Task: estimate the DFT (r2SCAN) result for a Ga atom (bonded to 4 O; 2.39 Å from the defect) at interstitial H (charge -1; as a hydroxyl; nearest metals Zn at 2.3 Å, Ga at 2.4 Å, Ga at 2.5 Å, Zn at 2.6 Å and Ga at 3.3 Å) in amorphous Ga-Zn oxide (Ga:Zn = 2:1) (remark: such values missed their lab check; a learned potential made the glass; it may ionize in a larger cell; metals trap two of the electrons).
Answer: C_Q(⁷¹Ga) -11.6 MHz and asymmetry parameter η of the electric field gradient tensor 0.88

Task: estimate the LAK on r2SCAN geometries result for a Ga atom (with a share of the trapped electrons; neighbours O at 1.84, 1.89 and 1.93 Å; nearest metal Ga at 2.44 Å; 1.74 Å from the defect) at an O vacancy holding one H (charge -1; as H on metal; the missing O was bonded to 2 Ga and 1 Zn; nearest metals Ga at 1.5 Å, Ga at 1.7 Å, Zn at 2.1 Å, Zn at 3.2 Å and Zn at 3.4 Å) in amorphous multicomponent oxide with In, Ga and Zn cations in a mole ratio of 1:1:2 (remark: such values missed their lab check; a learned potential made the glass; metals trap two of the electrons, and in HSE06 such forms are almost never as stable as charge +1; the sign means little, as η is near 1).
Answer: C_Q(⁷¹Ga) 15.7 MHz and asymmetry parameter η of the electric field gradient tensor 0.95

Q: What does HSE06 on r2SCAN geometries give for a Ga atom (neighbours O at 1.89, 1.90, 1.96 and 2.02 Å; H at 1.69 Å; nearest metal In at 3.09 Å; 1.69 Å from the defect) at interstitial H (charge -1; as H on metal; nearest metals Ga at 1.7 Å, In at 1.9 Å, Ga at 3.1 Å, Ga at 3.2 Å and In at 3.2 Å) in amorphous indium gallium oxide with an atomic In:Ga ratio of 1:2 (remark: such values missed their lab check; a learned potential made the glass; usually not the lowest form at this charge; includes a lasting rearrangement of the glass)?
A: The C_Q(⁷¹Ga) is 10.3 MHz and the asymmetry parameter η of the electric field gradient tensor is 0.59.

Q: What does LAK on r2SCAN geometries give for a Ga atom (bonded to 4 O at 1.86 to 1.90 Å) in amorphous multicomponent oxide with In, Ga and Zn cations in a mole ratio of 2:3:1 (non-defective cell, melt-quench realization 5) (remark: such values missed their lab check; a learned potential made the glass; the sign means little, as η is near 1)?
A: The C_Q(⁷¹Ga) is -13.6 MHz.

Task: estimate the LAK on r2SCAN geometries result for a Ga atom (bonded to 4 O; 2.65 Å from the defect) at interstitial H (charge +1; as a hydroxyl; nearest metals In at 2.6 Å, Ga at 2.7 Å, In at 2.7 Å, In at 2.9 Å and In at 3.0 Å) in amorphous multicomponent oxide with In, Ga and Zn cations in a mole ratio of 3:1:1 (remark: such values missed their lab check; a learned potential made the glass).
Answer: C_Q(⁷¹Ga) -12.9 MHz

Q: What does DFT (r2SCAN) give for a Ga atom (bonded to 4 O; 2.97 Å from the defect) at an O vacancy holding one H (charge +1; as H on metal; the missing O was bonded to 2 In and 1 Ga; nearest metals In at 2.1 Å, In at 2.3 Å, Ga at 2.7 Å, Zn at 3.0 Å and Ga at 3.2 Å) in amorphous multicomponent oxide with In, Ga and Zn cations in a mole ratio of 2:1:3 (remark: such values missed their lab check; a learned potential made the glass; includes a lasting rearrangement of the glass)?
A: The C_Q(⁷¹Ga) is 10.5 MHz and the asymmetry parameter η of the electric field gradient tensor is 0.30.

Task: estimate the HSE06 on r2SCAN geometries result for a Ga atom (bonded to 4 O; 1.68 Å from the defect) at an O vacancy (charge +2; the missing O was bonded to 2 Ga and 2 Zn; nearest metals Ga at 1.7 Å, Zn at 2.1 Å, Ga at 2.5 Å, Zn at 2.7 Å and Ga at 3.1 Å) in low-density a-InGaZnO4 model with ρ = 4.75 g·cm⁻³ (remark: such values missed their lab check; a learned potential made the glass; includes a lasting rearrangement of the glass).
Answer: C_Q(⁷¹Ga) 16.6 MHz

Q: What does LAK on r2SCAN geometries give for a Ga atom (bonded to 4 O; 3.15 Å from the defect) at an O vacancy (charge +2; the missing O was bonded to 1 In and 2 Ga; nearest metals Ga at 2.1 Å, Ga at 2.3 Å, In at 2.4 Å, Ga at 3.1 Å and Ga at 3.2 Å) in amorphous indium gallium oxide with an atomic In:Ga ratio of 1:5 (remark: such values missed their lab check; a learned potential made the glass; includes a lasting rearrangement of the glass)?
A: The C_Q(⁷¹Ga) is 14.0 MHz.